[r2SCAN+rVV10] Ruddlesden-Popper Sr5Ti4O13 with 2 Ti replaced by Sn per 2 formula units, lowest arrangement found, stress-free, space group Aea2 (remark: not checked against measurements; its symmetry isn't settled): effective coordination number (ECoN) of Ti = 6, largest titanium shift from the ideal position = 0.13 angstrom, average Sn–ligand bond length = 2.035 angstrom, shortest bond distance involving tin = 2.017 angstrom, effective coordination number (ECoN) of Sn = 6, largest tin shift from the ideal position = 0.01 angstrom
[r2SCAN+rVV10] Ti-doped orthorhombic Pbcn HfO2 with 6.25% of cation sites doped, on a (001) polar-phase template at +2% epitaxial strain, in its own energetically favored orientation, one Hf30Ti2O64 quasirandom configuration: Ti effective coordination number = 5.8, mean bond distance of Ti to its bonded neighbours = 2.003 angstrom, Hf effective coordination number = 5.9, mean bond distance of Hf to its bonded neighbours = 2.108 angstrom, O effective coordination number = 2.9, mean bond distance of O to its bonded neighbours = 2.100 angstrom
[r2SCAN+rVV10] antipolar orthorhombic (Pbca) Hf0.5Zr0.5O2 doped with 12.5 cat.% Ti, on a (111) polar-phase template at +2% epitaxial strain, in its own energetically favored orientation, one Hf14Zr14Ti4O64 quasirandom configuration: Ti effective coordination number = 6.3, mean bond distance of Ti to its bonded neighbours = 2.050 angstrom, Hf effective coordination number = 6.8, mean bond distance of Hf to its bonded neighbours = 2.145 angstrom, Zr effective coordination number = 6.8, mean bond distance of Zr to its bonded neighbours = 2.158 angstrom
[r2SCAN+rVV10] SrTiO3–SrZrO3 perovskite superlattice with (001) orientation, 2 and 2 cation planes in turn, stress-free, space group Pmc21 (remark: not checked against measurements): effective coordination number (ECoN) of Ti = 5.1, largest titanium shift from the ideal position = 0.20 angstrom, average Zr–ligand bond length = 2.081 angstrom, shortest bond distance involving zirconium = 2.060 angstrom, effective coordination number (ECoN) of Zr = 6, largest zirconium shift from the ideal position = 0.09 angstrom
[r2SCAN+rVV10] Ti-doped polar orthorhombic ZrO2 (Pca2₁) with Ti on 12.5% of cation sites, on a (111) polar-phase template at +2% epitaxial strain, in its own energetically favored orientation, one Zr28Ti4O64 quasirandom configuration (remark: the best-oriented polar phase is strongly distorted): Ti effective coordination number = 5.4, mean bond distance of Ti to its bonded neighbours = 1.966 angstrom, Zr effective coordination number = 6.3, mean bond distance of Zr to its bonded neighbours = 2.135 angstrom, O effective coordination number = 3.1, mean bond distance of O to its bonded neighbours = 2.109 angstrom